r²SCAN ΔSCF on r²SCAN+rVV10 geometries run on bare C54-phase TiSi2(001), surface Ti atom (bonded to 2 H and 8 Si, and to C of the adsorbate; level with the adsorbate-free surface's top heavy atom) beside reacted Sn(NMe2)4 (split into C2H6NSn (on Si and Ti), 2 × C2H6N (on Ti) and C2H6N (on Si)), adsorbate coverage of 0.64 per nm² (remark: its lab check passed, but had no case like this; the thin slab distorts; the surface is metastable, as it has a lower form; its calibration, in a metal, may not carry over; other products may be lower) finished: core-level Ti 2p3/2 binding energy (from the Fermi level, calibrated to one measured line) = 453.86 eV